First-principles data

| Crystal | Space group | Functional | ρλ figure of merit along the worst transport axis [×10⁻¹⁶ Ω m²] |
|---|---|---|---|
| ScIr<sub>4</sub>CuGa<sub>2</sub> | No. 123 | r2SCAN meta-GGA | 15.8 |